Computed values

compound	space group	case	method	remark	result
O monovacancy next to 2 La substituted for 2 Hf near the interface of amorphous In2O3 capped with amorphous HfO2	-	2.0 Å from interface 1 on the amorphous HfO2 side	r2SCAN meta-GGA	one site in one model; a lower structure may be missing; not checked against measurements	passivation reaction energy (negative if exothermic) exchanging atoms with double hcp La and hcp Hf (Fermi level at mid-gap of amorphous In2O3) 4.16 eV
GeCl4 adsorbed on bare Ge(100), with buckled dimers (p(2×2))	-	coverage 0.78 per nm², intact	ωB97M-V//r²SCAN+rVV10	the same calculation in r2SCAN+rVV10 missed its lab check; at best metastable, as a reacted form is lower in r2SCAN+rVV10	adsorption energy (negative if bound) -0.58 eV
amorphous Al2O3 (7.2 OH/nm²) after the reaction O-H* + Ru(PhEt)(Et-chd) → O-Ru(PhEt)(Et-chd·H)*	-	reaction Ru(PhEt)(Et-chd·H)* + H2 → RuH(PhEt)* + Et-chd·H2, 1.11 nm² periodic slab model	optB88-vdW//r²SCAN+rVV10	not checked against measurements; one patch of a glass that a learned potential made; the slab has a lower form	ΔE_rxn (separated reactants → adsorbed products) -1.03 eV; E(separated products) − E(separated reactants) -0.73 eV; energy of desorption of the volatile product 0.30 eV
C40 tantalum disilicide	-	relaxed using the r2SCAN functional	HSE06 hybrid DFT	-	ρλ along the a axis at constant λ 19.2 ×10⁻¹⁶ Ω m²; ρλ along the c axis at constant λ 20.7 ×10⁻¹⁶ Ω m²; resistivity scaling figure of merit ρλ (constant-λ approximation, from orientation-averaged σ) 19.7 ×10⁻¹⁶ Ω m²
surface reaction CH2NC(CH3)NC_ads → CHNC(CH3)NC_ads + H_ads on single-crystal Co(0001)	-	-	optB88-vdW//rev-vdW-DF2	the same calculation in rev-vdW-DF2 missed its lab check	E_a from the adsorbed reactant 0.42 eV
an O vacancy with added 2 H near the interface of amorphous Al2O3 on amorphous InGaZnO4	-	2.5 Å into the amorphous InGaZnO4 from interface 2	r2SCAN meta-GGA	one site in one model; includes a wider rearrangement of the stack; not checked against measurements	binding energy against dissociation into 2 free H atoms (positive = bound), at E_F = E_C of amorphous InGaZnO4 6.00 eV
wurtzite-type Al0.67Sc0.33N with yttrium substituted on 16.7% of the cation sites	-	(0001) film, +1% biaxial strain, one Al24Sc16Y8N48 SQS	r²SCAN+rVV10	-	CN_eff(Al) 3.9; mean bond length at Al sites 1.926 Å; CN_eff(Sc) 4.1; mean bond length at Sc sites 2.113 Å; CN_eff(Y) 4.2; mean bond length at Y sites 2.247 Å
gaseous Cd(NMe2)2	-	-	PBE0-D3(BJ)	-	electric dipole moment 0.48 D; highest occupied molecular orbital (HOMO) energy -5.56 eV; theoretical H-L gap 4.83 eV; zero-point energy (ZPE) 424.5 kJ/mol; standard molar entropy S°_m(298 K) 431 J/(mol K); calculated harmonic wavenumber of the strongest IR absorption band 2934 cm⁻¹
Hg on Pd's site in amorphous Pd78Cu6Si16	-	mean over sites	RPBE on r²SCAN geometries	not checked against measurements; a learned potential made the glass; only 2 sites gave a value; sites were chosen for an easy hop of the host's atom	migration barrier into a neighboring Pd vacancy 0.20 eV
wurtzite-type AlN with chromium substituted on 33.3% of the cation sites	-	zero pressure, one Al32Cr16N48 SQS	r²SCAN+rVV10	-	CN_eff(Al) 4.0; mean bond length at Al sites 1.887 Å; CN_eff(Cr) 4.0; mean bond length at Cr sites 1.958 Å; CN_eff(N) 3.9; mean bond length at N sites 1.907 Å
Sc(CH3CH(CH2)CH3)Cl2 adsorbate on the (Al,Sc)-terminated Al3Sc(111) slab	-	-	rev-vdW-DF2	this method missed its lab check	formation energy (reference phases: Sc(s), CH4(g), HCl(g), H2(g)) -2.98 eV
cobalt disilicide	Fm-3m, cubic	free-standing 1.13 nm thick (110) film, 6 atomic layers thick, top surface covered by an ordered fluorine overlayer at 5 atoms nm⁻²	PBEsol on rescaled r²SCAN geometries	this method missed its lab check on elements' work functions	WF (avg. of top and bottom faces) 5.25 eV
CCO* → CO* + C* on Ru(10-15)	-	-	harmonic transition-state theory on optB88-vdW//rev-vdW-DF2	the same calculation in rev-vdW-DF2 missed its lab check on barriers	log10(k_f/s⁻¹) at 200 °C 8.5; log10(k_f/s⁻¹) at 300 °C 9.5; log10(k_f/s⁻¹) at 400 °C 10.2; log10 of the reverse rate coefficient in s⁻¹ per surface site at 300 °C, for unit coverages of the reacting species 5.5
Si dangling bond (Si₂Ge back-bonds) near the interface of HfO2/SiO2 with Si0.5Ge0.5(001) strained to the Si lattice	-	depth 0.6 Å in Si0.5Ge0.5 from interface 1, upper Si0.5Ge0.5(001)/SiO2 interface	HSE06 hybrid DFT	one site in one model	net magnetic moment (spin only) in charge state -1 0.00 Bohr magnetons; length of the shortest bond formed by the Si atom, with Si, in the -1 charge state 2.402 Å; net atomic charge on the Si atom from IAO population analysis, charge state -1 -0.27 e
the transition state in the aqueous cleavage of the Si-Cl bond of Si(OH)3-Cl by OH⁻	-	3 further explicit waters, etchant at 1 mol/L, direct path with no adduct; at this point: Si-O forms, Si-Cl breaks and 2 H transfers	B3LYP-D4/C-PCM	-	length of the Si–Cl bond to the leaving group 2.282 Å; magnitude of the imaginary frequency ν‡ 153 cm⁻¹; internuclear distance of the nascent Si–O bond 2.183 Å; angle θ between the incipient bond and the bond to the leaving group (LG) 171 °
amorphous InGaZnO4 of low density (4.75 g/cm³)	-	O vacancy (charge +1; the missing O was bonded to 3 In; nearest metals In at 2.1 Å, In at 2.3 Å, In at 2.5 Å, Ga at 3.2 Å and Zn at 3.6 Å)	r2SCAN meta-GGA	not checked against measurements; a learned potential made the glass; it may ionize in a larger cell; this form is never the stable one in HSE06	standard deviation σ of the entire In, Ga and H hyperfine pattern in ESR 196.5 mT; rms EPR linewidth ΔB_rms (whole pattern, In, Ga and H hyperfine structure, top-contributing nucleus left out) 120.8 mT; participation ratio (PR) of the spin density as a fraction of a roughly 170-atom cell 0.221
amorphous In-Ga-Zn-O (In:Ga:Zn = 2:3:1)	-	O atom (neighbours Ga at 1.81 Å (which has 4 O), Ga at 1.83 Å (4 O), In at 2.41 Å (5 O); 3.91 Å from the defect) at an O vacancy holding two H (charge 0; as two H on metals; the missing O was bonded to 2 In, 1 Ga and 1 Zn; nearest metals In at 1.8 Å, Ga at 2.1 Å, Zn at 2.4 Å, In at 2.4 Å and In at 3.4 Å)	r2SCAN meta-GGA	such values missed their lab check; a learned potential made the glass	¹⁷O quadrupole coupling constant (C_Q) 4.88 MHz; asymmetry η_Q of the quadrupole coupling tensor 0.64
5-atom Pt cluster on a free-standing MoS2 monolayer with 1/16 of the top-layer S atoms removed	-	before reaction with the surface	r²SCAN+rVV10	this method missed its lab check; the flat form isn't level	energy of the heaped or upright form less the flat-lying form -1.53 eV
clean W(110)	-	surface W atom (bonded to 10 W, and to F of the adsorbate; level with the adsorbate-free surface's top heavy atom; one of 4 alike) beside the adsorbed product of the step MoF6 → MoF5* + F*, adsorbate coverage of 0.88 per nm²	RPBE ΔSCF on r²SCAN+rVV10 geometries	its lab check passed, but had no case like this; the product may have lower forms	BE(W 4f7/2) relative to the Fermi edge with single-line experimental calibration 31.42 eV; W 4f7/2 binding energy shift relative to the substrate peak 0.03 eV
gas-phase reaction CaBr2 → CaBr + Br	-	-	r²SCAN-D4//PBE0-D3(BJ)	not checked against measurements	bond dissociation enthalpy (BDE) at 298 K 431.4 kJ/mol
pristine (100) surface of TiN	-	reaction [C2H3O2]* + Mo(C6H6)2 → [C2H3O2]Mo(C6H6)* + C6H6 at a full inhibitor layer of acetic acid (bound by AcOH → C2H3O2* + ½ H2; 5.6 per nm²), 1.78 nm² periodic slab model	rev-vdW-DF2//r²SCAN+rVV10	not checked against measurements; a structure isn't fully relaxed; from a constrained structure, not a true saddle	transition-state energy relative to the separated reactants 3.41 eV
α-quartz SiO2	P3221	C on Si's site next to interstitial Cu, charge +1, C2 symmetry, local vibrational mode: the 4th highest of 4, in a phonon gap	r2SCAN meta-GGA	the structure may be metastable in r2SCAN	proportion of the vibrational mode's kinetic energy localised on the carbon of the defect 0.52; fraction of the mode's kinetic energy on an O atom 1.36 Å from the defect's C (larger fraction of 2 such atoms) 0.12; mode kinetic energy fraction on O at 1.36 Å from the defect C atom (lower value of 2 such neighbors) 0.12; modal KE fraction (O neighbour, 1.44 Å from defect C) 0.03; modal KE fraction (O neighbour, 1.43 Å from defect C) 0.03; angle of the mode eigenvector to the crystallographic c axis at the defect's carbon atom 47 °
amorphous HfO2 film surface with an areal OH density of 6.7/nm²	-	reaction MoO2Cl2 → MoO2Cl* + Cl* at a full inhibitor layer of ethanol (bound by EtOH + OH* → C2H5O* + H2O; 5.9 per nm²), 1.19 nm² periodic slab model	r²SCAN+rVV10	one patch of a glass that a learned potential made	net Bader charge of the reacting Hf atom at the TS 2.64 e; net Bader charge of the reacting O atom at the TS -1.16 e; net Bader charge of the reacting Mo atom at the TS 2.57 e; net Bader charge of the reacting Cl atom at the TS -0.71 e
initially unpassivated aluminum (111) surface with hydrogen adsorbed to an areal density of 10.9 atoms/nm²	-	in-plane supercell area: 0.83 nm2	rev-vdW-DF2//r²SCAN+rVV10	a rebuilt layer, which a real surface needn't reach; r2SCAN+rVV10 missed its lab check on level shifts	vacuum level relative to the Fermi level 4.34 eV; work function shift with respect to the unmodified surface 0.10 eV